Within r²SCAN+D3(BJ), a substitutional barium impurity at the calcium site (Ba_Ca) in CaTi₂O₄ (space group #63) (dopant: Ba, 25%) is found to have a DOS within ~0.4 eV of E_F of 0.406 states/eV per atom.

Ti substituting for Sc in Sc2Mn2CSi2 (space group I4/mmm) (1 in 10) was studied in r2SCAN, where its DOS within ~0.4 eV of E_F equals 0.657 states/eV per atom, its spin polarization near E_F equals 0.80 %, its net magnetic moment of the simulation cell (spin only) equals 10.57 μB and its maximum spin magnetic moment on a single atom equals 1.498 μB.

Within rSCAN, orthorhombic ruthenium diboride is found to have a DOS within ~0.4 eV of E_F of 0.232 states/eV per atom.

Within rMS-RPBEl, CaLa₂CoBi (space group #123) is found to have a DOS within ~0.4 eV of E_F of 0.583 states/eV per atom.

A neutral aluminum interstitial (Alᵢ) in Sc₄Pd₂Al (space group #166) (cell size N_atoms = 28) was studied in WC, where its DOS within ~0.4 eV of E_F equals 0.861 states/eV per atom.

TaNb₃Se₈ (space group #44) was studied in rev-vdW-DF2, where its DOS within ~0.4 eV of E_F equals 0.716 states/eV per atom and its formation energy referenced to the P63/mmc phases of TaSe₂ and NbSe₂ equals -1.171 meV atom⁻¹.

Within PBEsol, a neutral zinc antisite on the calcium site (Zn_Ca) in Ca₂MgZn₃ (space group #194) (cell size N_atoms = 36) is found to have a DOS within ~0.4 eV of E_F of 0.531 states/eV per atom.

Within HSE06, a neutral Mg-on-Mo antisite in MgMoF6 (space group R-3) (32-atom cell) (remark: doubtful: the run may have ended in a false, metastable or unconverged electronic or spin state) is found to have a DOS within ~0.4 eV of E_F of 0.127 states/eV per atom, a spin polarization near E_F of 100 % and a maximum spin magnetic moment on a single atom of 0.839 μB.

A substitutional cadmium impurity at the indium site (Cd_In) in rock salt indium arsenide (space group #225) (on 1 of 16 sublattice sites) was studied in LDA, where its DOS within ~0.4 eV of E_F equals 0.552 states/eV per atom.

WPd₉Zn₂ (space group #123) was studied in r2SCAN, where its DOS within ~0.4 eV of E_F equals 0.646 states/eV per atom.

ZrPtPd₂ (space group #123) was studied in r2SCAN, where its DOS within ~0.4 eV of E_F equals 0.473 states/eV per atom.

A neutral platinum monovacancy (V_Pt) in Pt₂CuAl (space group #139) (cell size N_atoms = 32) was studied in r²SCAN+SOC, where its DOS within ~0.4 eV of E_F equals 0.258 states/eV per atom.

MoRu₅ (space group #187) was studied in BLYP, where its DOS within ~0.4 eV of E_F equals 0.950 states/eV per atom.

A neutral arsenic antisite on the phosphorus site (As_P) in Hf₄Sb₂AsP (space group #164) (cell size N_atoms = 32) was studied in HSE06, where its DOS within ~0.4 eV of E_F equals 0.201 states/eV per atom.

A neutral aluminum antisite on the copper site (Al_Cu) (next to 6 Al, 4 Cu and 2 Ni) in NiCu₅Al₄ (space group #8) (cell size N_atoms = 30) was studied in PBEsol, where its DOS within ~0.4 eV of E_F equals 0.287 states/eV per atom.

A substitutional tungsten impurity at the niobium site (W_Nb) in NbCo₄Ni (space group #216) (on 1 of 4 sublattice sites) was studied in r²SCAN+rVV10, where its DOS within ~0.4 eV of E_F equals 1.036 states/eV per atom, its spin polarization near E_F equals -55.87 %, its net magnetic moment of the simulation cell (spin only) equals 24.5 μB and its maximum spin magnetic moment on a single atom equals 1.771 μB.

V₄Ru₄Ir₅ (space group #87) was studied in r2SCAN, where its DOS within ~0.4 eV of E_F equals 0.836 states/eV per atom.

A substitutional niobium impurity at the zirconium site (Nb_Zr) in HfZrAg₂ (space group #99) (dopant: Nb, 25%) was studied in OFR2, where its DOS within ~0.4 eV of E_F equals 0.541 states/eV per atom.

RuCo₂Ni₃Al₆ (space group #107) was studied in r2SCAN, where its DOS within ~0.4 eV of E_F equals 0.276 states/eV per atom, its spin polarization near E_F equals 10.40 % and its maximum spin magnetic moment on a single atom equals 1.115 μB.

Pd₂CuIn₄ (space group #166) was studied in HSE06, where its DOS within ~0.4 eV of E_F equals 0.371 states/eV per atom.

A substitutional aluminum impurity at the gallium site (Al_Ga) in In₂GaAs₂Sb (space group #164) (on 1 of 4 sublattice sites) was studied in PBEsol, where its DOS within ~0.4 eV of E_F equals 0.466 states/eV per atom.

Within PBEsol, Sc₄IrAu₂In (space group #12) is found to have a DOS within ~0.4 eV of E_F of 0.652 states/eV per atom.

SrAu₁₁Cu (space group #2) was studied in r²SCAN+SOC (remark: doubtful), where its DOS within ~0.4 eV of E_F equals 0.252 states/eV per atom.

A substitutional cadmium impurity at the aluminum site (Cd_Al) in AuCu₂AlS₄ (space group #121) (on 1 of 4 sublattice sites) was studied in r2SCAN, where its DOS within ~0.4 eV of E_F equals 0.613 states/eV per atom.

Ti₂Ru₄Ni₂Al₃Si (space group #107) was studied in PBEsol, where its DOS within ~0.4 eV of E_F equals 0.374 states/eV per atom and its formation energy referenced to the P4mm phases of TiRu₂NiAl₂ and TiRu₂NiSi₂ equals -20.42 meV atom⁻¹.

Ca substituting for Mg (site 2 of 3) in SrMg9Y2 (space group C2/m) (1 in 27) was studied in optB88-vdW, where its DOS within ~0.4 eV of E_F equals 0.791 states/eV per atom.

Within HISS, a substitutional tantalum impurity at the aluminum site (Ta_Al) (site 2 of 2) in D022 vanadium trialuminide (on 1 of 27 sublattice sites) is found to have a DOS within ~0.4 eV of E_F of 0.185 states/eV per atom.

Within HSE06, a neutral zirconium monovacancy (V_Zr) (next to 7 Cu) in Zr₄CoCu₃ (space group #25) (cell size N_atoms = 32) is found to have a DOS within ~0.4 eV of E_F of 0.702 states/eV per atom.

Within r2SCAN, CdHgOSe (space group #29) is found to have a DOS within ~0.4 eV of E_F of 0.245 states/eV per atom.

Within HSE12s, Sr₆Cu₅AgZn₆ (space group #174) is found to have a DOS within ~0.4 eV of E_F of 0.511 states/eV per atom.

Ca₅Au₂Sn (space group #69) was studied in AM05, where its DOS within ~0.4 eV of E_F equals 0.671 states/eV per atom.

In substituting for Si (next to 4 Hf and 4 Si) in HfSi2 (space group C2/c) (1 in 20) was studied in r2SCAN, where its DOS within ~0.4 eV of E_F equals 0.208 states/eV per atom.